DFT results

Cu2SiO5 (space group P-1) by r2SCAN => ρ 4.24 g/cm³, energy relative to competing phases 86 meV atom⁻¹, atomisation energy per atom 4.77 eV per atom, density of states at the Fermi energy 0.11 per eV per atom
AlMnB3O7 (space group #12) by r2SCAN+U (remark: the magnetic order is undecided) => maximum magnetic moment on an individual atom 4.48 μ_B, magnetization 0.00 T, energy advantage of parallel spin alignment over the best alternative arrangement 0.0 meV per magnetic atom
SnMg3 (space group #194) by r2SCAN => ρ 3.59 g/cm³, atomisation energy per atom 2.21 eV per atom, density of states at the Fermi energy 0.449 per eV per atom
Pb4S3F2 (space group #166) by r2SCAN+rVV10 => atomic volume 24 Å³/atom
Ag3Hf2B3 (space group #63) by r2SCAN => calculated energy band gap 0.0 eV
Fr3SbTe4 (space group #217) by r2SCAN+rVV10 => atomic volume 49 Å³/atom
Nb2TaC3 (space group #194) by r2SCAN, harmonic => lowest Γ-point optical phonon frequency (r2SCAN, negative if imaginary) 44 cm-1, highest q = 0 phonon frequency from the analytic part of the r2SCAN dynamical matrix 694 cm-1, ω_min at cell-doubling q-points (r2SCAN, negative if imaginary) 25 cm-1, r2SCAN imaginary soft-mode frequency (most negative value, 0 if none) 0 cm-1, highest phonon frequency calculated with r2SCAN 694 cm-1, average phonon frequency (r2SCAN) 382 cm-1
Hg2CuPtPd2 (space group #99), (111) face by r2SCAN => surface energy 1.2 J/m^2